DFT results

- aqueous Si-O scission with H₃PO₄ as the etching species (Si(OH)₃-OSi(OH)₃ cluster for SiO₂), no explicit water beyond the model, etchant concentration 1 mol·L⁻¹, associative mechanism: ωB97M-V/SMD//B3LYP-D4 (remark: this method missed its lab check) Gibbs free energy of activation ΔG‡ at 25 °C for the greatest climb from the reactants or any previously reached minimum 79.7 kJ/mol, log10 of the pseudo-first-order Eyring rate constant per bond in s⁻¹ at 25 °C and 1 mol/L etchant -1.2, log k2 (Eyring, per bond, k2 in M⁻¹ s⁻¹, 25 °C, infinite dilution) -0.5
- Si-H bond breaking of Si(GeH₃)₃-H, modeling SiGe, through acid hydrolysis with H₃O⁺ in aqueous medium, 3 additional explicit water molecules, 1 M etchant, direct pathway without adduct formation: LC-ωPBE-D3(BJ)/SMD//B3LYP-D4 (remark: this method missed its lab check; probably too high, as the hydronium must stay beside the bond) Gibbs free energy of activation ΔG‡ at 25 °C for the greatest climb from the reactants or any previously reached minimum 140.1 kJ/mol, log10 of the pseudo-first-order Eyring rate constant per bond in s⁻¹ at 25 °C and 1 mol/L etchant -11.7
- Si-Cl hydrolysis of Si(SiH₃)₃-Cl by H2O (halogen-etched Si cluster model, aqueous), no-adduct direct mechanism, +1 explicit H2O, neat water: r²SCAN-D4/SMD//B3LYP-D4 (remark: this method missed its lab check; rough, as its top isn't a saddle; a lower path may exist) Gibbs free energy of activation ΔG‡ at 25 °C for the greatest climb from the reactants or any previously reached minimum 82.5 kJ/mol, log10(k_Eyring/s⁻¹) per bond at 25 °C in pure water -1.7
- aqueous-phase oxidation of Si(GeH₃)₃-GeH₃ at its Si-Ge bond by a peracetic acid/HF mixture (SiGe cluster model), 3 extra waters included explicitly, relative to the preassociated etchant at 1 M, single-step oxidation path: ωB97M-V/SMD//B3LYP-D4 (remark: this method missed its lab check; ωB97M-V's barriers for Ge and SiGe are far above those from measured etch rates) Gibbs free energy of activation ΔG‡ at 25 °C for the greatest climb from the reactants or any previously reached minimum 125.6 kJ/mol, decadic logarithm of the Eyring–Polanyi rate per bond in s⁻¹ at 25 °C with the pre-formed etchant complex at 1 mol dm⁻³ -9.2
- Ge–O bond cleavage in Ge(OH)F₂-OGe(OH)₃ (a cluster model of GeO₂) by HF₂⁻ in aqueous solution, associative alternative to the lowest reaction path identified, at 1 M etchant with 3 more explicit waters: ωB97M-V/SMD//B3LYP-D4 (remark: this method missed its lab check) Gibbs free energy of activation ΔG‡ at 25 °C for the greatest climb from the reactants or any previously reached minimum 39.0 kJ/mol
- the aqueous oxidation of the Ge-S bond of GeH2(OH)-SGeH3 (a cluster model of GeS2) by H2O2, 3 further explicit waters, etchant at 1 mol/L, a second alternative to the lowest path found, multistep oxidation: PBE0-D3(BJ)/SMD//B3LYP-D4 (remark: this method missed its lab check; rough, as a constrained structure stands in for a saddle) Gibbs free energy of activation ΔG‡ at 25 °C for the greatest climb from the reactants or any previously reached minimum 133.0 kJ/mol
- Ge–Si bond oxidation in Ge(OH)F₂-SiH₃ (SiGe cluster model) by aqueous H₂O₂, 3 additional explicit water molecules, 1 M etchant, stepwise oxidation, alternative to the lowest pathway found: ωB97M-V/C-PCM//B3LYP-D4 (remark: this method missed its lab check; rough, as a constrained structure stands in for a saddle; probably too high, as this functional overestimates saddles with a long O-O bond; ωB97M-V's barriers for Ge and SiGe are far above those from measured etch rates) Gibbs free energy of activation ΔG‡ at 25 °C for the greatest climb from the reactants or any previously reached minimum 84.4 kJ/mol
- Si–C bond breaking by F⁻ in aqueous solution for SiF₃–CH₂F, a cluster model of an unexposed or plasma-treated low-k dielectric film, associative alternative to the lowest reaction path identified, at 1 M etchant with 3 more explicit waters: LC-ωPBE-D3(BJ)/SMD//B3LYP-D4 (remark: this method missed its lab check; rough, as a constrained structure stands in for a saddle) Gibbs free energy of activation ΔG‡ at 25 °C for the greatest climb from the reactants or any previously reached minimum 124.2 kJ/mol